compound	space group	system	theory	ionization potential (IP) [eV]
indium aluminum sulfide (InAlS₂)	No. 5	(100) slab, film thickness 15.0 Å	optB88-vdW	4.82
zirconium titanium tin sulfide (ZrTi₂Sn₂S₁₀)	No. 12	2D slab, 1-layer	HSE06+D3(BJ)	7.04
potassium rhodium fluoride (KRhF₆)	No. 148	(112̄0) slab, film thickness 11.2 Å	DFT-r2SCAN	8.15
calcium hafnium oxide (Ca₂HfO₄)	No. 55	(100) slab, film thickness 8.5 Å	DFT-PBEsol	5.65
bismuth niobate(110) surface	No. 36	film thickness 11.3 Å	MS2	6.54
MnOF₂(010) surface	No. 14	film thickness 12.3 Å	DFT-r2SCAN	6.29
magnesium zinc telluride (MgZn₂Te₃)	No. 119	(100) slab, film thickness 6.5 Å	MS0	5.49
silicon(100) surface	No. 12	12.0 Å layer with hydrogen surface passivation	DFT (LDA)	4.76
Ge2SnF8	C2/m	sheet, 1 layer	vdW-DF3-opt2	7.31
fluorite-type radium fluoride(110) surface	-	film thickness 6.7 Å	r2SCAN+D4+SOC	6.24
Fr2TlAlF6	Fm-3m	(110) surface, 12.9 Å film	DFT-PBEsol	6.74
copper zirconium sulfide (Cu₄ZrS₄)	No. 121	(001) slab, film thickness 5.3 Å	DFT-r2SCAN	5.38